Simulation summary

Crystal; System; Theory; Remark; Result
isolated slab with 4 metal-atom layers built from bulk antipolar Pbca HfO2 in the (010) orientation; indexed on a 10.0 × 5.2 × 5.0 Å cell, bare; r2SCAN+rVV10; "not checked against measurements; it may have no barrier to the lower form; only metastable"; "average bond distance in metal layer 1 counting inward from the surface (mean of top and bottom) 2.050 angstrom; average bond distance in metal layer 2 counting inward from the surface (mean of top and bottom) 2.121 angstrom"
vacuum-separated Hf0.5Zr0.5O2 (101) slab containing 5 cation planes and constructed from the tetragonal structure (space group P42/nmc); indexed on a 3.6 × 3.6 × 5.2 Å cell, Hf and Zr in alternate planes, at +1.5% biaxial strain, bare; r2SCAN+rVV10; "not checked against measurements; it may have no barrier to the lower form; only metastable"; "mean bond length in cation plane 1 from the P+ surface 2.123 angstrom; mean bond length in cation plane 2 from the P+ surface 2.142 angstrom; mean bond length in cation plane 3 from the P+ surface 2.148 angstrom; mean bond length in cation plane 4 from the P+ surface 2.137 angstrom; mean bond length in cation plane 5 from the P+ surface 2.117 angstrom"